Calculations on ZnGaAsTe (Pmn2$_1$, #31) with r2SCAN+rVV10 yield an E$_f$ of -0.45 eV/atom.